| formula | space group | case | theory | remark | result |
|---|---|---|---|---|---|
| zirconium | P6_3/mmc, #194 | lanthanum diffusing by the vacancy mechanism, on Zr's site, paired with a vacancy of Zr | PBEsol on r2SCAN geometries | the same calculation in r2SCAN missed its lab check on differences between solutes | intrinsic diffusion activation energy (equilibrium vacancies) 2.51 eV; extrinsic diffusion activation energy (fixed vacancy concentration) 0.33 eV |
| dinickel silicide | Pnma, #62 | beryllium diffusing by the vacancy mechanism, on Ni's site, paired with a vacancy of Ni, axes b < a < c, rich limits set by the pure elements or spontaneous vacancies, ignoring other compounds | r2SCAN | this method missed its lab check; diffusion in real samples may be far faster | Ea for diffusion, equilibrium cv, Ni-rich 2.24 eV; Ea for diffusion, equilibrium cv, Si-rich 1.45 eV |